| compound | symmetry | system | theory | electron mobility at room temperature (AMSET) [cm² V⁻¹ s⁻¹] | n-type Seebeck coefficient S (10¹⁹ cm⁻³, 300 K, AMSET) [μV K⁻¹] | AMSET-calculated power factor (PF) at room temperature, maximised over electron concentration [μW/(cm K²)] |
|---|---|---|---|---|---|---|
| Ag₂InAlO₄ | P3̄m1, No. 164 | temperature: 300, carriers: electrons, doping: 19 | AMSET in r2SCAN | 162 | -166 | 4.5 |